ωB97M-V//ωB97X-D3(BJ) run on gas-phase DEA reaction IrO2 + e⁻ → IrO⁻ + O (remark: not checked against measurements) finished: thermochemical onset at 0 K = 3.34 eV
harmonic transition-state theory on RPBE//rev-vdW-DF2 run on reaction Cu(hfac)* + H* → Cu* + Hhfac* on Al-terminated θ-CuAl2(001), Hhfac: hexafluoroacetylacetone (enol), hfac: hexafluoroacetylacetonate (remark: a lower path, on which other bonds change too, may exist) finished: log10 of the forward rate constant in s⁻¹ at 200 °C, per site at unit coverages = -2.7, log10 of the forward rate constant in s⁻¹ at 300 °C, per site at unit coverages = 0.0, log10 of the forward rate constant in s⁻¹ at 400 °C, per site at unit coverages = 2.0
transition-state theory on r2SCAN+rVV10 run on Si0.5Ge0.5(100)-(2×1), with one H on each dimer atom, etch step (*Ge)(*GeH)(*Si)SiH + HF(g) → (*Ge)(*Si)SiHF + *GeH2 (HF breaking the Si-Ge dimer bond), at a site where one Si atom starts bonded to H at 1.49, Si at 2.36, Ge at 2.40, Ge at 2.45 Å, 1.22 nm² cell (remark: this method missed its lab check on barriers; one random arrangement of the alloy) finished: log10 of the rate of passing over the activation barrier in s⁻¹ per available site, gas reactant at 1 Torr, 25 °C = -16.9, log10 of the rate of passing over the activation barrier in s⁻¹ per available site, gas reactant at 1 Torr, 250 °C = -8.2, log10 of the rate of passing over the activation barrier in s⁻¹ per available site, gas reactant at 1 Torr, 600 °C = -3.4, lg(k/s⁻¹) at 25 °C, reactant already adsorbed = -11.4, lg(k/s⁻¹) at 250 °C, reactant already adsorbed = -1.3
ωB97M-V/SMD//B3LYP-D4 with 12 explicit outer waters run on the aqueous half-reaction [Ru(C3H2O4)(H2O)4]⁺ + e⁻ ⇌ [Ru(C3H2O4)(H2O)4], ligand, in any protonation state: malonate (remark: the method's mean absolute error on like measurements is 0.19 V) finished: standard electrode potential vs SHE = 0.04 V
transition-state theory on r2SCAN+rVV10 run on H/Si(100)-(2×1) at one H per dimer atom, reaction SiH3(NSi2H6) → SiH3* + NSi2H6* (opening one of the surface's Si-Si bonds), 1.18 nm² cell, gas at 10 Pa (remark: this method missed its lab check on sticking probabilities; the product can fall back, so it assumes a further step that takes 1 s; with estimated vibrations) finished: lg(r_net / s⁻¹) per site, competing pathways excluded, T = 150 °C = -20.0, lg(r_net / s⁻¹) per site, competing pathways excluded, T = 250 °C = -16.6, lg(r_net / s⁻¹) per site, competing pathways excluded, T = 350 °C = -14.7, lg(r_net / s⁻¹) per site, competing pathways excluded, T = 450 °C = -14.6
binary-encounter-Bethe (BEB) theory on Hartree-Fock orbitals with an ωB97M-V threshold run on gaseous ReOCl3, name: trichlorooxorhenium (remark: not checked against measurements; Hartree-Fock's electronic state may differ from DFT's) finished: ⟨σ_ion v⟩ for Maxwellian electrons at kT_e = 2 eV = 2.4e-16 m³/s, ⟨σ_ion v⟩ for Maxwellian electrons at kT_e = 3 eV = 2.1e-15 m³/s, ⟨σ_ion v⟩ for Maxwellian electrons at kT_e = 5 eV = 1.5e-14 m³/s, ⟨σ_ion v⟩ for Maxwellian electrons at kT_e = 10 eV = 8.7e-14 m³/s
transition-state theory on rev-vdW-DF2//r2SCAN+rVV10 run on pristine Ru(0001), reaction HfCl4 → HfCl3* + Cl* at a full inhibitor layer of isopropanol (bound by iPrOH → C3H7O* + ½ H2; 3.8 per nm²), 1.57 nm² cell, gas at 10 Pa (remark: not checked against measurements; from a constrained structure, not a true saddle; the inhibitors move aside, over an unknown barrier; the top may be a constrained point on the way into the layer; with estimated vibrations) finished: lg(r_net / s⁻¹) per site, competing pathways excluded, T = 150 °C = -1.8, lg(r_net / s⁻¹) per site, competing pathways excluded, T = 250 °C = -1.4, lg(r_net / s⁻¹) per site, competing pathways excluded, T = 350 °C = -2.1
r2SCAN-D4//ωB97X-D3(BJ) run on gas-phase dissociative electron attachment e⁻ + acac → CH3C(O)CHCO + CH3⁻, parent molecule: the neutral radical of the acetylacetonato ligand (remark: not checked against measurements) finished: thermochemical onset at 0 K = 1.25 eV